the reaction Ru(acac)3* → Ru(CH3C(O)CHC(CH2)O)(acac)2* + H* on Ru(0001) precovered with 5.0 CH3 per nm², 1.59 nm² cell, acac: acetylacetonate by harmonic transition-state theory on optB88-vdW//rev-vdW-DF2 (remark: the same calculation in rev-vdW-DF2 missed its lab check on clean surfaces' barriers; any barrier to entering the layer is left out; may be too fast, as any rise to the separated fragments isn't counted) → log₁₀ of the reaction probability per gas-surface collision at 300 °C, without blocking by the layer 0.0
the reaction BH3* → BH2* + H* on Mo(110) precovered with 6.2 I per nm², 1.12 nm² cell by harmonic transition-state theory on r²SCAN+rVV10//rev-vdW-DF2 (remark: the same calculation in rev-vdW-DF2 missed its lab check on clean surfaces' barriers; any barrier to entering the layer is left out) → log₁₀ of the reaction probability per gas-surface collision at 300 °C, without blocking by the layer 0.0